Calculated properties

Sb<sub>3</sub>Sc<sub>2</sub>Y<sub>3</sub> (P6<sub>3</sub>/mcm)
functional: r2SCAN+rVV10
abs(m<sub>spin</sub>) on Sc (SOC): 0.40 Bohr magnetons
total spin moment (SOC included): 1.53 μB per formula unit

ordered Cs<sub>0.5</sub>Rb<sub>0.5</sub>N<sub>3</sub> (I422)
functional: r2SCAN
m<sub>h</sub> (∥ ab): 2.9 m₀
hole effective mass along the c axis: 21 m₀